DFT results

compound	symmetry	case	method	remark	result
Ca2Mg5Y	I4/mmm	-	DFT-HSE06	-	density of states within about 0.2 eV of the Fermi level 0.595 states/eV per atom
Hf2CuSi4(001) slab	#63	7.3 Å film	DFT-r2SCAN	doubtful: it includes the strain energy of another functional's geometry	surface energy 1.89 J/m2